First-principles data

LAK on r2SCAN geometries run on amorphous InGaZnO4 of low density (5.24 g/cm³), O atom (bonded to 2 In and 1 Zn at 1.95 to 2.13 Å), defect-free, quenched sample 8 (remark: such values missed their lab check; a learned potential made the glass) finished: C_Q(¹⁷O) = 4.54 MHz